First-principles data

compound & system & theory & remark & ω$_{harm}$ [cm⁻¹] \\
\hline
A-La$_{2}$O$_{3}$ & N substituting for O next to Si substituting for La, charge -2, at a 6-fold site of O, C1 but nearly Cs symmetry, local vibrational mode: the highest of 3, mainly a stretch of Si-N & HSE06 at r2SCAN's lattice & its lab check passed, but had no case like this & 680 \\